First-principles data

Compound & Symmetry & Case & Method & Remark & Result \\
\hline
cubic Ho3 O6 Sc1 & Ia-3 & no spin & r²SCAN & - & cell volume per atom 13.9 Å³ per atom \\
cubic Ga8 Pd16 Tl1 Zr7 & Fm-3m & - & r²SCAN & - & net spin moment 0.00 Bohr magnetons per atom \\
monoclinic As3 Ge1 Rh4(011) surface & Pm & - & the study of adsorption in HSE06 (starting from r2SCAN's structures) & on one of two sides that nearly tie & Ead of H using HSE06 -0.116 eV; adsorption energy E_ads of CO calculated with the HSE06 hybrid functional -1.18 eV; HSE06 adsorption energy difference E_ads(H) − E_ads(CO) 1.06 eV \\
orthorhombic Al1 Ce1 Ni4 & Cmmm & - & r²SCAN & - & rigidity modulus 62 GPa; E 162 GPa \\
monoclinic ordered ZnSnAs0.5P1.5(100) surface & C2 & - & r²SCAN & may be polar & E_surf 1.00 J/m² \\
monoclinic Se5 Sn1 & C2/m & hydrogen interstitial & the study of a defect (r2SCAN+rVV10, against HSE06's band edges) & - & mid-gap defect formation energy in the most favourable chemical-potential limit 0.82 eV \\
triclinic O4 Pb1 Pt2 & P-1 & - & r²SCAN & - & cell volume per atom 13.3 Å³ per atom \\
4H-carborundum & - & palladium substituting for silicon & the study of a defect (r2SCAN, against HSE06's band edges) & - & mid-gap defect formation energy in the most favourable chemical-potential limit 5.70 eV; E_form (lowest-energy defect site, midgap EF, growth conditions favouring the defect) 5.70 eV \\
orthorhombic Cu1 O1 Ti3(130) surface & Cmcm & - & RPBE & - & RPBE ΔE_ads(*O) -2.68 eV \\
tetragonal germanium ditelluride(111) surface & I4/mcm & - & r2SCAN+rVV10 & perhaps lowered by a distortion & E_surf 0.16 J/m² \\
orthorhombic B1 Pd3 & Pnma & - & r²SCAN & - & incompressibility 191 GPa \\
trigonal Al1 Fe4 Ge1 & P3m1 & - & r²SCAN & - & cell volume per atom 12.3 Å³ per atom \\